According to optB86b-vdW, a bilayer of GaSe-type GaInSe2 (Se-Ga-In-Se from the bottom) on SnSe2 in AbC BaaB stacking (sites lettered from the bottom, anions in capitals, strained to a common lattice) (remark: not checked against measurements; sensitive to the choice of valence shells) has an energy relative to AbC AccA stacking of 4.38 meV per unit cell and an interlayer spacing between the facing atomic planes of 3.072 Å.